First-principles data

crystal & space group & method & incompressibility [GPa] \\
\hline
AlMgAsSe & #160 & r²SCAN+rVV10 & 63 \\